Computed values

Within DFT-HSE06, RuBi2 (C2/m) is found to have a volume per atom of 25.3 Å³ per atom.